First-principles data

With transition-state theory on ωB97M-V//PBE0-D3(BJ), we obtain for the gas-phase reaction SiMe(OMe)3 + H2O → SiMe(OH)(OMe)2 + MeOH (remark: not checked against measurements; the barrier from the reactants' complex may be much higher) a log10(k′/s⁻¹), with k′ the pseudo-first-order rate constant at 100 Pa co-reactant and 200 °C of -9.4, a log10(k′/s⁻¹), with k′ the pseudo-first-order rate constant at 100 Pa co-reactant and 300 °C of -7.5 and a log10(k′/s⁻¹), with k′ the pseudo-first-order rate constant at 100 Pa co-reactant and 400 °C of -6.1.
Calculations on N on O's site in amorphous InGaZnO4 (cooled at 270 K/ps) (at an O site originally bonded to Ga at 1.87 Å, Zn at 2.03 Å, Zn at 2.05 Å, In at 2.26 Å) with HSE06 (relaxed in HSE06) (remark: a learned potential made the glass; not checked against measurements, and a related check on crystals missed; one site in one model) yield a (+/0) thermodynamic transition level below the conduction band edge of 0.62 eV, a (0/-) thermodynamic transition level below the conduction band edge of 1.62 eV, a (+/-) thermodynamic transition level above the valence band edge of 1.43 eV, a (+/0) thermodynamic transition level above the valence band edge of 1.93 eV and a (0/-) thermodynamic transition level above the valence band edge of 0.93 eV.
With r2SCAN with HSE06 band edges, we obtain for scandium-site chromium in ScAl₇N₈ (Cm) (ordered alloy, at the chemical-potential limit that minimizes the defect formation energy, μ_Cr = 0 eV and μ_Sc = -2.56 eV referenced to the elements) (remark: the host itself is unstable; the chemical potentials are unsure; not checked against measurements) a formation energy at the VBM for charge state +2 of -3.59 eV, a formation energy at the VBM for charge state +1 of -2.69 eV, a formation energy at the VBM for charge state 0 of 0.48 eV, a formation energy at the VBM for charge state -1 of 4.61 eV, a formation energy at the VBM for charge state -2 of 9.77 eV and a defect formation energy at mid-gap of -0.02 eV.
Calculations on Ti lattice-matched in-plane to an Zr(0001) substrate with RPBE (remark: the same calculation in r2SCAN+rVV10 missed its lab check on wetting; the slab's magnetism may be an artefact) yield a film growth energy per atom for ML 1 with unstrained bulk metal as the reference (negative sign = wetting) of 0.24 eV, a formation energy per atom of monolayer 2 relative to the unstrained bulk metal of 0.13 eV, a γ(1 ML/substrate) − γ(bare substrate), with μ_metal = E_bulk of 0.43 J/m^2, a binding energy per atom of the first monolayer relative to free atoms (positive = bound) of 4.57 eV and an energy cost per atom of placing the first monolayer in the second layer, with the substrate's top layer above it of -0.12 eV.
With transition-state theory on optB88-vdW//r2SCAN+rVV10, we obtain for the reaction Hf(OtBu)4 → Hf(OtBu)3* + OtBu* (Hf(OtBu)4 = tetrakis(tert-butoxo)hafnium) on amorphous Al₂O₃ with 7.2×10¹⁴ OH/cm² (2.22 nm² surface unit cell, gas-phase pressure of 10 Pa) (remark: r2SCAN+rVV10 missed its lab check on sticking probabilities; includes a surface proton's move; one patch of a glass that a learned potential made; the saddle may be that of another motion; the slab has a lower form; with estimated vibrations) a log10 of the rate constant from the adsorbed state in s⁻¹ at 250 °C of 5.4.
Calculations on an unsupported (110) thin film of fluorite-structured CeO₂ (Fm-3m) with 8 cation layers (each face with 2 extra O in peroxide form per 42 Å² surface cell) with one-shot HSE06 on r2SCAN+rVV10 orbitals and geometries (remark: this method missed its lab check; the k-mesh can miss a band edge) yield an IE from the bulk valence band edge (two-face mean) of 7.34 eV.
With LC-ωPBE-D3(BJ)/SMD//B3LYP-D4, we obtain for aqueous-phase hydrolysis by H2O of the Si–O bond of the SiO_xN_y model cluster Si(OSiH₃)₂(NH₂)-OSiH₃ (associative pathway in pure water, 3 extra explicit H2O) (remark: this method missed its lab check; the change with temperature is unreliable) a log10 of the per-bond transition state theory rate in s⁻¹ at 80 °C in pure H2O of -0.7 and a log10 of the per-bond transition state theory rate in s⁻¹ at 160 °C in pure H2O of -0.2.
Calculations on GeEt4 adsorbed on α-cristobalite SiO2(101) with 4.9 single silanols per nm² (coverage 0.61 per nm², intact) with ωB97M-V//r2SCAN+rVV10 (remark: the same calculation in r2SCAN+rVV10 missed its lab check) yield an adsorption energy, negative when adsorption is favourable of -0.65 eV.